Calculated properties

| Crystal | Space group | Functional | Result |
|---|---|---|---|
| BiO₆SbSr | P-31c | r2SCAN | Sb 5p electron count per atom (filled states) 1.0; occupied Sb 5p band centre relative to the VBM -3.77 eV; O 2p electron count per atom (filled states) 5.0; occupied O 2p band centre relative to the VBM -1.62 eV |
| Cu2Se | C2/m | r2SCAN+rVV10 | Cu 3d electron count per atom (filled states) 9.8; occupied Cu 3d band centre relative to EF -2.97 eV; Se 4p electron count per atom (filled states) 4.7; occupied Se 4p band centre relative to EF -4.06 eV |
| AgGeRhSr | P4/nmm | r2SCAN | Ge 4p electron count per atom (filled states) 3.1; occupied Ge 4p band centre relative to EF -3.16 eV |
| CaAu3Si2 | C2/m | r2SCAN | Au 5d electron count per atom (filled states) 9.6; occupied Au 5d band centre relative to EF -5.20 eV; Si 3p electron count per atom (filled states) 3.3; occupied Si 3p band centre relative to EF -3.78 eV |
| GaPt₄TiZn₂ | P4/mmm | r2SCAN | Ti 3d electron count per atom (filled states) 2.8; occupied Ti 3d band centre relative to EF -2.95 eV; Pt 5d electron count per atom (filled states) 9.1; occupied Pt 5d band centre relative to EF -3.92 eV; Zn 3d electron count per atom (filled states) 10; occupied Zn 3d band centre relative to EF -7.74 eV |
| tetragonal Ge₂Lu₂O₇ | - | r2SCAN | Lu 5d electron count per atom (filled states) 1.1; occupied Lu 5d band centre relative to the VBM -2.57 eV; Lu 4f electron count per atom (filled states) 14; occupied Lu 4f band centre relative to the VBM -1.34 eV; Ge 4s electron count per atom (filled states) 0.5; occupied Ge 4s band centre relative to the VBM -6.78 eV |
| Cu₅InSc₁₂ | Immm | r2SCAN | Sc 3d electron count per atom (filled states) 1.8; occupied Sc 3d band centre relative to EF -1.24 eV; Cu 3d electron count per atom (filled states) 9.6; occupied Cu 3d band centre relative to EF -3.57 eV; In 5s electron count per atom (filled states) 1.3; occupied In 5s band centre relative to EF -5.90 eV |
| Y2ZnCrO6 | P-1 | r2SCAN+U | O 2p electron count per atom (filled states) 5.0; occupied O 2p band centre relative to the VBM -2.93 eV |
| CuIrLaSi₂ | I-4m2 | r2SCAN | La 5d electron count per atom (filled states) 2.3; occupied La 5d band centre relative to EF -2.87 eV; La 4f electron count per atom (filled states) 0.2; occupied La 4f band centre relative to EF -2.22 eV; Ir 5d electron count per atom (filled states) 8.1; occupied Ir 5d band centre relative to EF -3.24 eV |
| C₈H₁₃NO₃ | P-1 | r2SCAN+rVV10 | C 2p electron count per atom (filled states) 2.8; occupied C 2p band centre relative to the VBM -4.55 eV; H 1s electron count per atom (filled states) 0.7; occupied H 1s band centre relative to the VBM -4.74 eV; O 2p electron count per atom (filled states) 4.5; occupied O 2p band centre relative to the VBM -4.38 eV |
| Fe2Co8Ni | C2/m | r2SCAN | Fe 3d electron count per atom (filled states) 6.7; occupied Fe 3d band centre relative to EF -2.97 eV; Co 3d electron count per atom (filled states) 7.8; occupied Co 3d band centre relative to EF -2.88 eV; Ni 3d electron count per atom (filled states) 8.8; occupied Ni 3d band centre relative to EF -2.50 eV |
| AgCo₄La₈ | C2/m | r2SCAN | La 5d electron count per atom (filled states) 2.3; occupied La 5d band centre relative to EF -1.51 eV; La 4f electron count per atom (filled states) 0.2; occupied La 4f band centre relative to EF -1.47 eV; Co 3d electron count per atom (filled states) 7.9; occupied Co 3d band centre relative to EF -1.64 eV |
| GeLa₂NiO₆ | C2/m | r2SCAN+U | La 5d electron count per atom (filled states) 1.1; occupied La 5d band centre relative to the VBM -2.87 eV; La 4f electron count per atom (filled states) 0.2; occupied La 4f band centre relative to the VBM -2.00 eV; Ni 3d electron count per atom (filled states) 8.2; occupied Ni 3d band centre relative to the VBM -2.64 eV |
| Ag₂BaCuO₈V₂ | P-1 | r2SCAN | Ag 4d electron count per atom (filled states) 9.9; occupied Ag 4d band centre relative to the VBM -1.76 eV; Ba 5p electron count per atom (filled states) 5.9; occupied Ba 5p band centre relative to the VBM -11.21 eV; Cu 3d electron count per atom (filled states) 9.2; occupied Cu 3d band centre relative to the VBM -2.32 eV |
| CMgNiRh₂ | P4/mmm | r2SCAN | Ni 3d electron count per atom (filled states) 8.8; occupied Ni 3d band centre relative to EF -1.93 eV; Rh 4d electron count per atom (filled states) 8.3; occupied Rh 4d band centre relative to EF -2.75 eV; C 2p electron count per atom (filled states) 3.3; occupied C 2p band centre relative to EF -5.91 eV |
| Fr₂CO₃·3H₂O | P2/c | r2SCAN | H 1s electron count per atom (filled states) 0.4; occupied H 1s band centre relative to the VBM -7.31 eV; C 2p electron count per atom (filled states) 1.4; occupied C 2p band centre relative to the VBM -5.69 eV; O 2p electron count per atom (filled states) 5.0; occupied O 2p band centre relative to the VBM -3.46 eV |
| Ba₂BiSbSe₅ | Cmc2₁ | r2SCAN+rVV10 | Ba 5p electron count per atom (filled states) 6.0; occupied Ba 5p band centre relative to EF -13.75 eV; Bi 6s electron count per atom (filled states) 2.0; occupied Bi 6s band centre relative to EF -11.44 eV; Bi 6p electron count per atom (filled states) 2.3; Sb 5s electron count per atom (filled states) 1.9 |
| Br₄CsCuSr | P2₁/m | r2SCAN+rVV10 | Cs 5p electron count per atom (filled states) 6.0; occupied Cs 5p band centre relative to the VBM -8.37 eV; Cu 3d electron count per atom (filled states) 9.9; occupied Cu 3d band centre relative to the VBM -0.72 eV; Br 4p electron count per atom (filled states) 5.7; occupied Br 4p band centre relative to the VBM -3.18 eV |
| As₂IrLa₂O₂Pd | P-4m2 | r2SCAN | La 5d electron count per atom (filled states) 1.3; occupied La 5d band centre relative to EF -4.40 eV; La 4f electron count per atom (filled states) 0.2; occupied La 4f band centre relative to EF -3.56 eV; Ir 5d electron count per atom (filled states) 7.9; occupied Ir 5d band centre relative to EF -3.31 eV |
| Ce₂Ni₃Si₄Tc | P-4m2 | r2SCAN | Ce 5d electron count per atom (filled states) 2.5; occupied Ce 5d band centre relative to EF -2.94 eV; Ce 4f electron count per atom (filled states) 1.1; occupied Ce 4f band centre relative to EF -0.68 eV; Tc 4d electron count per atom (filled states) 6.4; occupied Tc 4d band centre relative to EF -2.25 eV |
| SrCa3Ni2 | C2/m | r2SCAN+rVV10 | Ni 3d electron count per atom (filled states) 9.1; occupied Ni 3d band centre relative to EF -1.67 eV |
| Au₆MgSb | P4/mmm | r2SCAN | Au 5d electron count per atom (filled states) 9.8; occupied Au 5d band centre relative to EF -4.54 eV; Sb 5s electron count per atom (filled states) 1.9; occupied Sb 5s band centre relative to EF -9.30 eV; Sb 5p electron count per atom (filled states) 3.6; occupied Sb 5p band centre relative to EF -3.79 eV |
| Cs₂Pm₂S₆U | C2/m | r2SCAN+rVV10 | S 3p electron count per atom (filled states) 4.8; occupied S 3p band centre relative to the VBM -2.58 eV |
| Mg2Sn2Bi | P21/m | r2SCAN+rVV10 | Sn 5s electron count per atom (filled states) 1.8; occupied Sn 5s band centre relative to EF -7.03 eV; Sn 5p electron count per atom (filled states) 3.1; occupied Sn 5p band centre relative to EF -2.88 eV; Bi 6s electron count per atom (filled states) 1.9; occupied Bi 6s band centre relative to EF -11.07 eV |
| Cs₂In₂O₁₆Te₆ | P-1 | r2SCAN | Cs 5p electron count per atom (filled states) 6.0; occupied Cs 5p band centre relative to the VBM -6.00 eV; In 5s electron count per atom (filled states) 0.5; occupied In 5s band centre relative to the VBM -5.24 eV; In 5p electron count per atom (filled states) 0.8; occupied In 5p band centre relative to the VBM -3.71 eV |
| CsMnS₃Sc | Cmcm | r2SCAN+rVV10 | Cs 5p electron count per atom (filled states) 6.0; occupied Cs 5p band centre relative to the VBM -8.14 eV; Mn 3d electron count per atom (filled states) 5.4; occupied Mn 3d band centre relative to the VBM -2.40 eV; Sc 3d electron count per atom (filled states) 1.6; S 3p electron count per atom (filled states) 5.0 |
| GeNb₂Ni₃ | P6₃/mmc | r2SCAN | Ge 4p electron count per atom (filled states) 3.2; occupied Ge 4p band centre relative to EF -4.30 eV |
| O₄PbPu | Pbcm | r2SCAN+U | Pu 5f electron count per atom (filled states) 4.7; occupied Pu 5f band centre relative to the VBM -2.11 eV; O 2p electron count per atom (filled states) 4.5; occupied O 2p band centre relative to the VBM -2.84 eV |
| Au₃Cu₈Sc | P3m1 | r2SCAN | Sc 3d electron count per atom (filled states) 2.0; occupied Sc 3d band centre relative to EF -2.73 eV; Cu 3d electron count per atom (filled states) 9.8; occupied Cu 3d band centre relative to EF -3.02 eV; Au 5d electron count per atom (filled states) 9.7; occupied Au 5d band centre relative to EF -4.80 eV |
| Pd₆SSn₂ | P-62m | r2SCAN | Pd 4d electron count per atom (filled states) 9.3; occupied Pd 4d band centre relative to EF -3.18 eV; Sn 5s electron count per atom (filled states) 1.3; occupied Sn 5s band centre relative to EF -8.41 eV; Sn 5p electron count per atom (filled states) 2.6; occupied Sn 5p band centre relative to EF -4.23 eV |
| CrNi9Ge2 | P4/mmm | r2SCAN | Cr 3d electron count per atom (filled states) 5.1; occupied Cr 3d band centre relative to EF -2.55 eV; Ni 3d electron count per atom (filled states) 8.9; occupied Ni 3d band centre relative to EF -2.07 eV; Ge 4s electron count per atom (filled states) 1.5; occupied Ge 4s band centre relative to EF -9.92 eV |
| ScHf4Zr3N8 | R-3m | r2SCAN | N 2p electron count per atom (filled states) 4.2; occupied N 2p band centre relative to EF -5.50 eV |